Calculated properties

According to TPSS, Sc3As2S (space group Immm, #71) (remark: doubtful: it includes the strain energy of another functional's geometry) has a heat of formation of -1.67 eV per atom.
At the r2SCAN meta-GGA level, CuZnHf4 (space group P4/mmm, #123) shows a ρ(300 K) of 42.9 μΩ-cm.
According to vdW-DF-C09, D019 Co3Mo (space group P63/mmc, #194) has a N(E) within ~0.2 eV of E_F of 1.051 states/eV per atom, a spin polarization near the Fermi level of 0.97 % and a largest atomic spin magnetic moment of 0.151 μ_B.
At the DFT (PBEsol) level, RhAgRb2H6 (space group P-3m1, #164) (-1.5% equibiaxial strain in (0001)) shows an average volume per atom of 15.5 Å³ per atom.